Simulation summary

- (Sr, Sn) co-doped layered hexagonal AlN with 4.17% Sr and 4.17% Sn on the cation sites, layers held flat, σ = 0, single SQS configuration, Al<sub>44</sub>Sr<sub>2</sub>Sn<sub>2</sub>N<sub>48</sub>: r2SCAN+rVV10 effective CN of N 4.3, average length of bonds to N 1.957 Å
- gas-phase ion-pair formation e⁻ + InMe(SMe) → InMe⁺ + SMe⁻ + e⁻: PBE0-D3(BJ)//ωB97X-D3(BJ) (remark: not checked against measurements) reaction threshold energy from thermochemistry at 0 K 7.22 eV
- clean (110) surface of W, reaction F* + BF2* → BF3 (ligand's removal by a reducing agent's fragment; following BF3 → BF2* + F*; the grafted B is bonded to two W of the surface), surface supercell of 1.13 nm²: transition-state theory on RPBE//r2SCAN+rVV10 (remark: not checked against measurements; the products lie above the transition state) log10 of the rate constant in s⁻¹ at 100 °C 10.3, log10 of the rate constant in s⁻¹ at 200 °C 10.7, log10 of the rate constant in s⁻¹ at 300 °C 11.1, log10 of the rate constant in s⁻¹ at 400 °C 11.3
- reaction star-C4* → CCC* + C* on Co/Si-terminated CoSi(100), star-C4: three bare carbon atoms around a fourth: harmonic transition-state theory on optB88-vdW//rev-vdW-DF2 (remark: the same calculation in rev-vdW-DF2 missed its lab check on barriers) log10(k<sub>f</sub>/s⁻¹) at 200 °C -1.3, log10(k<sub>f</sub>/s⁻¹) at 300 °C 1.3, log10(k<sub>f</sub>/s⁻¹) at 400 °C 3.2
- amorphous Ga-Zn oxide (Ga:Zn = 1:2), Zn atom (bonded to 4 O; 2.51 Å from the defect) at interstitial H (charge +1; as a hydroxyl; nearest metals Zn at 2.5 Å, Zn at 2.5 Å, Zn at 2.5 Å, Zn at 2.9 Å and Ga at 2.9 Å): r²SCAN (remark: such values missed their lab check; a learned potential made the glass) ⁶⁷Zn NQCC (C_Q) 29.6 MHz, asymmetry parameter η of the electric field gradient tensor 0.54
- surface reaction Ni(CO)<sub>4</sub>_ads → Ni(CO)<sub>3</sub>_ads + CO_ads on NiSi<sub>2</sub>(111), Si termination: harmonic transition-state theory on rev-vdW-DF2 (remark: this method missed its lab check on barriers) log10(k<sub>f</sub>/s⁻¹) at 200 °C 7.4, log10(k<sub>f</sub>/s⁻¹) at 300 °C 8.1, log10(k<sub>f</sub>/s⁻¹) at 400 °C 8.7, log10 of the backward rate constant in site⁻¹ s⁻¹ at 300 °C and unit coverages 6.4, base-10 logarithm of the reactive sticking coefficient at 300 °C -5.1
- amorphous Si<sub>3</sub>N<sub>4</sub> with NH<sub>2</sub> and NH surface densities of 4.3 and 4.3 nm⁻², respectively, C atom (in C6MoO6; bonded to O and Mo, and to N of the surface) of reacted Mo(CO)6 (turned into C6H2MoNO6 (with NH2 from the slab, on Si)), areal coverage of 0.86 per square nanometer: PBEsol ΔSCF on r2SCAN+rVV10 geometries (remark: its lab check passed, but had no case like this; one small patch, and a learned potential made the glass; the surface is metastable, as it has a lower form; other products may be lower; less sure, as electrons probably drifted into a level that the hole pulls down) C 1s XPS binding energy referred to the vacuum level of the surface before adsorption and calibrated to a single measured peak 291.01 eV
- InGaZnO<sub>4</sub> (amorphous, low density, 5.53 g/cm³), O atom (bonded to 1 In, 2 Ga and 1 Zn; 3.14 Å from the defect) at interstitial H (charge -1; as H on metal; nearest metals Zn at 1.7 Å, Ga at 1.8 Å, Zn at 2.2 Å, Ga at 2.9 Å and Ga at 3.1 Å): r²SCAN (remark: not checked against measurements; a learned potential made the glass; usually not the lowest form at this charge; without the cell's charged background, about 0.2 eV higher per unit of positive charge; with the core hole its sign may differ) initial-state ΔBE(O 1s) vs. the O mean in the defect-free film 0.17 eV, initial-state O 1s core-level shift (CLS) from the same atom's binding energy in the pristine structure -0.03 eV
- tetragonal (P42/nmc) HfO2 with Sr on 6.25% of the cation sites and compensating vacancies on 3.12% of the O sites, with the dopants filling adjacent cation planes in turn, normal to the polar phase's b axis, stress-free, Hf30Sr2O62 cell: HSE06 on r2SCAN+rVV10 geometries (remark: not checked against measurements; the tetragonal cell is distorted, and is tetragonal only on average) calculated E<sub>g</sub> (counting any defect levels) 5.57 eV
- freestanding (201)-oriented antipolar Pbca Hf<sub>0.5</sub>Zr<sub>0.5</sub>O<sub>2</sub> thin film with a thickness of 5 cation layers, bare slab with cations ordered in alternating Hf and Zr planes, Miller indices for a 10.0 × 5.2 × 5.1 Å cell: r2SCAN+rVV10 (remark: not checked against measurements; it may have no barrier to the lower form; only metastable) cation Bader charge averaged over cation layer 1 (layer 1 at the face with the higher vacuum level) 2.59 e, cation Bader charge averaged over cation layer 2 (layer 1 at the face with the higher vacuum level) 2.65 e, cation Bader charge averaged over cation layer 3 (layer 1 at the face with the higher vacuum level) 2.66 e, cation Bader charge averaged over cation layer 4 (layer 1 at the face with the higher vacuum level) 2.65 e, cation Bader charge averaged over cation layer 5 (layer 1 at the face with the higher vacuum level) 2.59 e
- gas-phase reaction HfCpCl3 + Si(NH2)4 → Hf(NHSi(NH2)3)CpCl2 + HCl, second reactant: a molecular model of an amino group; surface modeled: silicon nitride: transition-state theory with Eckart tunneling on PBE0-D3(BJ)//ωB97X-D3(BJ) (remark: not checked against measurements; the pair has a much lower bound form, so the molecule may stay on the site instead; another of the model's groups binds in the highest saddle, which may lie too low) common logarithm of the high-pressure limiting rate coefficient in cm³ molecule⁻¹ s⁻¹ at 100 °C -15.9, common logarithm of the high-pressure limiting rate coefficient in cm³ molecule⁻¹ s⁻¹ at 200 °C -16.0, common logarithm of the high-pressure limiting rate coefficient in cm³ molecule⁻¹ s⁻¹ at 300 °C -16.2, common logarithm of the high-pressure limiting rate coefficient in cm³ molecule⁻¹ s⁻¹ at 400 °C -16.3
- atomic O adsorbed on Ir(111) precovered with 5.8 O per nm², 1.03 nm² cell: rev-vdW-DF2 sum of net atomic Bader charges over the adsorbate -0.76 e, work function shift upon adsorption 0.04 eV, wavenumber of the stiffest harmonic adsorbate mode 485 1/cm
- amorphous phase of In-Ga-Zn-O with 3:2:1 cation stoichiometry, O atom (bonded to 3 In; 3.53 Å from the defect) at interstitial H (charge +1; as a hydroxyl; nearest metals Ga at 2.4 Å, In at 2.6 Å, In at 2.9 Å, In at 2.9 Å and In at 3.1 Å): LAK on r2SCAN geometries (remark: such values missed their lab check; a learned potential made the glass; includes a lasting rearrangement of the glass) ¹⁷O quadrupole coupling constant (C_Q) 4.49 MHz
- gaseous CH2FCHF, name: 1,2-difluoroethyl radical: binary-encounter-Bethe (BEB) theory on Hartree-Fock orbitals with an ωB97M-V threshold (remark: not checked against measurements) total electron ionization cross section at 70 eV 5.86 Å², total electron ionization cross section at 100 eV 6.17 Å², total electron ionization cross section at 200 eV 5.47 Å², total electron ionization cross section at 500 eV 3.50 Å², total electron ionization cross section at 1000 eV 2.20 Å²
- gas-phase reaction SiH3(NEt2) + HF → SiH2F(NEt2) + H2: ωB97M-V//PBE0-D3(BJ) molar enthalpy of reaction, Δ_rH_m, at 298 K -145.9 kJ mol⁻¹, reaction free energy at 298 K and 1 bar -137 kJ mol⁻¹, reaction free energy at 500 K and 1 bar -131 kJ mol⁻¹, reaction free energy at 700 K and 1 bar -125 kJ mol⁻¹
- dissociative electron attachment to gas-phase SnH<sub>2</sub>Cl<sub>2</sub> yielding SnHCl<sub>2</sub>⁻ + H: PBE0-D3(BJ)//ωB97X-D3(BJ) (remark: not checked against measurements) reaction threshold energy from thermochemistry at 0 K -0.26 eV
- polar dissociation of an isolated SiCl<sub>2</sub>(NH<sub>2</sub>)<sub>2</sub> molecule to SiCl<sub>2</sub>(NH<sub>2</sub>)⁺ and NH<sub>2</sub>⁻ by electron impact: r2SCAN-D4//ωB97X-D3(BJ) (remark: not checked against measurements) reaction threshold energy from thermochemistry at 0 K 11.01 eV
- Cl substituting for Co at the coincidence interface of Si-terminated CoSi2(111) with two sheets of graphene, one solute atom per 1.10 nm², matched at 3:7 surface cells, rotated by 10.9°, graphene strained by 0.1% and 0.1%: RPBE+D4 (remark: the same calculation in r2SCAN missed its lab check; an idealized interface, with no sites tried inside the graphene) strengthening/embrittling energy per solute atom in the Rice-Wang model (solute on the cleaved graphene face, embrittling when negative) 1.99 eV
- O interstitial in an amorphous In-Zn mixed oxide (In:Zn = 2:1 by moles of metal), site-averaged value: HSE (remark: a learned potential made the glass; not checked against measurements, and a related check on crystals missed; the RPA puts such levels lower in energy) transition level ε(0/2-) measured down from the CBM 0.55 eV
- adsorbed H atom on Si-terminated tetragonal MoSi<sub>2</sub>(112) in the presence of preadsorbed F (14.5 atoms nm⁻²), A = 1.24 nm²: optB88-vdW//rev-vdW-DF2 (remark: the same calculation in rev-vdW-DF2 missed its lab check on clean surfaces; the surface itself rearranges; the layer has a lower arrangement that the search missed; may include a further rebuilding of the surface) formation energy E<sub>f</sub> with respect to gaseous H<sub>2</sub> -0.21 eV, ΔΔE_ads vs. clean surface (positive = weaker binding) 0.32 eV
- cubic Sc2O3 in Ia-3, vacancy of O next to a vacancy of Sc, in its lowest form at each charge: HSE (remark: not checked against measurements) change in defect formation energy at -1.5% volumetric strain under hydrostatic deformation, charge state -1, Fermi level at the VBM 88 meV, change in defect formation energy at +1.5% volumetric strain under hydrostatic deformation, charge state -1, Fermi level at the VBM -105 meV, change in defect formation energy at -2% biaxial strain in the (001) plane, most favorable orientation, charge state -1, Fermi level at the VBM -25 meV, change in defect formation energy at +2% biaxial strain in the (001) plane, most favorable orientation, charge state -1, Fermi level at the VBM -353 meV, ΔE<sub>form</sub> (-1% strain, uniaxial stress ∥ [110], q = -1, E<sub>F</sub> at VBM, most stable orientation) -48 meV, ΔE<sub>form</sub> (+1% strain, uniaxial stress ∥ [110], q = -1, E<sub>F</sub> at VBM, most stable orientation) -92 meV
- hydrogen–xenon neutral-atom pair in isolation, lowest electronic state found, classical scattering, repulsive part of the potential, vs. center-of-mass energy: scalar-relativistic Hartree-Fock (remark: not checked against measurements) momentum-transfer cross section at 100 eV 1.35 Å², momentum-transfer cross section at 300 eV 0.599 Å², momentum-transfer cross section at 1000 eV 0.217 Å², momentum-transfer cross section at 3000 eV 0.0699 Å²
- O vacancy in amorphous In–Ga–Zn–O with a cation ratio In:Ga:Zn of 1:3:2, 168-atom supercell, sample 6: DD-PBE0 + transition-state theory with r2SCAN prefactors (remark: a learned potential made the glass; not checked against measurements) E<sub>a</sub> of defect diffusion in charge state +2, 100–400 °C 1.75 eV, log10 D<sub>0</sub> (cm²/s), q = +2, 100–400 °C -2.8
- tetragonal tungsten disilicide in I4/mmm, random distribution of interstitial carbon, 12.2 defects per 100 lattice sites: GGA-PBEsol (remark: the interstitials may not be on their most stable site; a cell changed shape, which a film might not allow) shortest C–C distance 2.59 Å, d<sub>min</sub>(C–W) 1.92 Å, d<sub>min</sub>(C–Si) 1.82 Å, shortest W–W distance 2.90 Å, d<sub>min</sub>(W–Si) 2.38 Å, shortest Si–Si distance 2.39 Å